Calculated properties

Task: estimate the r2SCAN meta-GGA result for an O atom (neighbours Zn at 2.09 Å (which has 4 O), In at 2.10 Å (3 O), In at 2.17 Å (6 O), In at 2.27 Å (6 O); 3.16 Å from the defect) at an O vacancy holding one H (charge 0; as H on metal; the missing O was bonded to 3 In; nearest metals In at 1.8 Å, In at 2.3 Å, In at 2.3 Å, Zn at 3.1 Å and In at 3.5 Å) in amorphous In-Zn oxide (In:Zn = 2:1) (remark: not checked against measurements; a learned potential made the glass; it may ionize in a larger cell; this form is never the stable one in HSE06).
Answer: isotropic ¹⁷O hyperfine coupling -30.4 MHz, principal ¹⁷O hyperfine value (smallest in size) -22.1 MHz, principal ¹⁷O hyperfine value (middle in size) -22.4 MHz and principal ¹⁷O hyperfine value (largest in size) -46.8 MHz

Q: What does LAK on r2SCAN geometries give for an O atom (neighbours Ga at 1.93 Å (which has 5 O), In at 2.11 Å (5 O), Ga at 2.15 Å (5 O); 2.47 Å from the defect) at an O vacancy with one H 4.2 Å away (charge 0; as H on metal; the missing O was bonded to 2 In and 1 Ga; the metals nearest to the vacant site are Ga at 1.9 Å, Zn at 1.9 Å, Zn at 2.3 Å, In at 3.1 Å and Ga at 3.8 Å) in amorphous In-Ga-Zn oxide (In:Ga:Zn = 1:3:2) (remark: not checked against measurements; a learned potential made the glass; this form is never the stable one in HSE06)?
A: The isotropic ¹⁷O hyperfine coupling is -27.4 MHz, the principal ¹⁷O hyperfine value (smallest in size) is -21.8 MHz, the principal ¹⁷O hyperfine value (middle in size) is -22.1 MHz and the principal ¹⁷O hyperfine value (largest in size) is -38.4 MHz.